Fe2CoNi2Ir7 (Cmmm), 1 + 1 superlattice
functional: DFT (PBEsol)
mean distance from Ni to its 12 nearest neighbours: 2.594 Å

intermetallic CrIrNi (P2₁/m, monoclinic)
functional: DFT (r2SCAN)
mean distance from Ni to its 12 nearest neighbours: 2.563 Å